amorphous multicomponent oxide with In, Ga and Zn cations in a mole ratio of 3:2:1, O atom (bonded to 3 In and 1 Ga; to 2 In and 1 Ga without the defect; 3.97 Å from the defect) at an O vacancy (charge +2; the missing O was bonded to 1 In and 2 Ga; nearest metals In at 1.9 Å, Ga at 2.2 Å, Ga at 2.7 Å, Ga at 3.4 Å and Ga at 3.5 Å) | r2SCAN (remark: such values missed their lab check; a learned potential made the glass; includes a lasting rearrangement of the glass) | C_Q(¹⁷O) 1.82 MHz | EFG asymmetry parameter η 0.48
HBr adsorbed at the bare (100) facet of TiC, coverage 0.82 per nm², reacted: split into Br (on Ti) and H (on C), 1 Br-H bond opened | rev-vdW-DF2 (remark: the same calculation in r2SCAN+rVV10 missed its lab check; other products may be lower) | reactive adsorption energy relative to the gas-phase molecule (negative = exothermic) -1.53 eV
(101) surface of α-cristobalite SiO2 with a single-silanol density of 4.9 nm⁻², surface O atom (bonded to Si, and to Sb of the adsorbate; 0.3 Å below the adsorbate-free surface's top heavy atom) beside the adsorbed product of the step O-SbCl2* + H → O-SbCl* + HCl (earlier: SbCl3 binds at O-H and loses Cl as HCl), coverage 0.61 per nm² | r2SCAN ΔSCF on r2SCAN+rVV10 geometries (remark: its lab check passed, but had no case like this; the product may have lower forms; less sure, as electrons probably drifted into a level that the hole pulls down) | O 1s core ionization energy (relative to the vacuum level of the surface with no adsorbate, calibrated using one experimental peak) 537.13 eV | O 1s binding energy shift relative to the substrate peak -0.84 eV | ΔBE_final(O 1s) vs. substrate peak -0.63 eV
tin-doped ZrO2 in the polar Pca2_1 phase, Sn on 6.25% of cation sites, (111) film at +2% biaxial strain, one quasi-random Zr30Sn2O64 cell, uniform polarization reversal with oxygen crossing the cation planes, through Pbcm | r2SCAN+rVV10 (remark: this method missed its lab check; real films switch at far lower fields) | intrinsic coercive field for forward switching, from the steepest slope of the energy path 13.8 MV/cm | intrinsic coercive field from the maximum slope of the switching path, backward 14.4 MV/cm
amorphous Ga2O3, reaction Ga-O + HCl → Ga-Cl + H-O of one molecule with one Ga-O bond, at one 1.85 Å bond picked as typical, with the attacked Ga bonded to 4 O, and the leaving O to 3 Ga at angles of 113° and 130° to the bond | PBE0-D3(BJ) on r2SCAN+rVV10 geometries (remark: a learned potential made the glass; the molecule falls apart with no barrier; the attacked bond doesn't fully break) | calculated zone-centre energy gap of the cell at the product geometry 4.53 eV
vacancy-compensated Gd-doped Hf0.75Zr0.25O2 in the antipolar Pbca structure, 6.25% Gd on cation sites, 1.56% V_O on O sites, stress-free, one quasi-random Hf23Zr7Gd2O63 cell | r2SCAN+rVV10 (remark: not checked against measurements) | pseudocubic short-axis length 5.036 angstrom | pseudocubic lattice parameter bpc, with apc ≤ bpc ≤ cpc 5.082 angstrom | largest of the three pseudocubic cell lengths 5.249 angstrom
diamond-cubic Ge (space group Fd-3m), Bi on Ge's site next to a vacancy of Ge, at the measured lattice, charge 0, spin 1/2, about Cs symmetry | r2SCAN on HSE06 geometries (remark: probably depends on the cell's size; sensitive to the k-mesh) | total bismuth spin population -0.01 electrons | total germanium spin population 1.00 electrons
the reactant complex of the gas-phase reaction Mo(N(CH3)2)4 + cyclo[NHSiH2NHSiH2] → Mo(cyclo[NSiH2NHSiH2])(N(CH3)2)3 + HN(CH3)2, singlet; second reactant: a molecular model of a silazane ring of two Si; surface modeled: silicon nitride | ωB97M-V//ωB97X-D3(BJ) (ωB97X-V for some structures) (remark: not checked against measurements; a structure keeps a stray imaginary mode) | ΔH_298 with respect to the isolated reactants -41.1 kJ/mol